Sc2AsTe [R-3m]
functional: r2SCAN+SOC
near-Fermi-level density of states (DOS, window half-width ≈ 0.4 eV): 0.455 states/eV per atom